Formula; Space group; Theory; Remark; ΔHf [eV per atom]
Sr₂BaS₃; Immm, #71; r²SCAN; -; -2.46
CdCa₂P₂; P3m1, #156; PET-OMat-S (machine-learned potential); -; -0.89
Sc₃LuN₄; P4/mmm, #123; PET-OMAD-S (machine-learned potential); -; -1.96
CrPb2; P6222; GGA-PBEsol; not the ground state; 0.60
AlY; Pm3̄m, #221; LDA; -; -0.46
CaP4; P21/c; r²SCAN; -; -0.60
Li2SnGeSe4; Cm; r²SCAN; -; -0.78
SnBePAs; Cc, #9; HSE; -; -0.28